r2SCAN+U gives Na1 O4 V2 [Ama2] a calculated least direct gap of 0.81 eV.
DFT (PBE) predicts that Li2 Ni1 O4 Zr1 [P4/mmm] has a calculated least direct gap of 0.48 eV.
HSE06 hybrid DFT gives Al2 B2 O7 Sr1 [R32] a calculated least direct gap of 6.45 eV.
HSE06 hybrid DFT predicts that La3ThPSe5 [P21/m] has a calculated least direct gap of 0.71 eV.
HSE06 hybrid DFT gives Al1 Br6 Cs2 Rb1 [Fm$\bar{3}$m] a calculated least direct gap of 4.67 eV.
HSE06 hybrid DFT predicts that Cs1 F7 Ti2 [P4/mmm] has a calculated least direct gap of 1.33 eV.
HSEsol gives Cl7 Ge1 Lu1 [R$\bar{3}$] a calculated least direct gap of 6.07 eV, a density of 2.31 g/cm³ and an energy above competing phases of 1 meV/atom.
HSEsol predicts that Cd1 Cu2 Hf1 Te4 [P$\bar{4}$2m] has a calculated least direct gap of 1.84 eV and a density of 6.34 g/cm³.
r2SCAN+U+rVV10 predicts that H3 Mn1 O6 V2 [P1] has a calculated least direct gap of 0.87 eV.
HSE06 hybrid DFT gives Br1 Cd1 Cl2 Cs1 [P4/mmm] a calculated least direct gap of 3.22 eV.
r2SCAN meta-GGA gives Cr2PuO7 [Cmc21] a calculated least direct gap of 1.32 eV.
r2SCAN+rVV10 gives Cs1 K1 S3 [Cmc2$_{1}$] a calculated least direct gap of 1.81 eV.
HSE06 hybrid DFT predicts that orthorhombic Sr$_{2}$Si [Pnma] has a calculated least direct gap of 0.81 eV.
HSE06 hybrid DFT predicts that PbZrF6 [Pmma] has a calculated least direct gap of 5.84 eV.
HSE06 hybrid DFT predicts that As2 H1 K1 O6 [P1] has a calculated least direct gap of 5.41 eV, a density of 2.81 g/cm³ and an energy above competing phases of 56 meV/atom.
HSE06 hybrid DFT predicts that Ba1 F6 Hf1 [Cmme] has a calculated least direct gap of 9.58 eV.
HSE06+D3 predicts that I3 Y1 [P6$_{3}$/mmc] has a calculated least direct gap of 2.40 eV, a density of 4.37 g/cm³ and an energy above competing phases of 117 meV/atom. Experiment gives I3 Y1 (trigonal, R-3) a density of 4.62 g/cm³.
HSE06 hybrid DFT gives Cd2 Mg1 S2 Te1 [I$\bar{4}$m2] a calculated least direct gap of 1.84 eV.
HSE06 hybrid DFT gives H1 Os1 P3 Si3 [Cmc2$_{1}$] a calculated least direct gap of 2.60 eV.
HSE06 hybrid DFT gives Ag1 F1 Po1 Sr1 [P4/nmm] a calculated least direct gap of 1.36 eV.
HSE06 hybrid DFT gives Po1 Te2 [P$\bar{3}$m1] a calculated least direct gap of 0.71 eV.
HSEsol gives Br6 Li1 Sb1 [R$\bar{3}$] a calculated least direct gap of 1.96 eV, a density of 4.44 g/cm³ and an energy above competing phases of 43 meV/atom.
DFT (PBE) gives B1 H4 Li1 [Cmc2$_{1}$] a calculated least direct gap of 6.90 eV.
HSE06 hybrid DFT predicts that Lu1 O2 Rb1 [R$\bar{3}$m] has a calculated least direct gap of 5.11 eV and a density of 7.41 g/cm³. In experiments on Lu1 O2 Rb1 (R-3m), the density is 7.6 g/cm³.